Computed values

According to PBEsol ΔSCF on r²SCAN geometries, a vacancy of O next to interstitial H in InGaZnO4 in P2/m (Ga and Zn ordered in rows, charge +1, on the O site with 2 Ga at 1.88 to 2.15 Å and 2 Zn at 1.97 Å, atom: O with 2 Ga at 1.87 to 1.96 Å and 2 Zn at 2.05 to 2.20 Å, 2.6 Å from the defect) (remark: such values missed their lab check) has an oxygen 1s core-electron binding energy minus its value at the same site in the defect-free lattice of 0.72 eV and an O 1s XPS chemical shift vs. the mean of all oxygen sites in the defect-free crystal of 0.98 eV.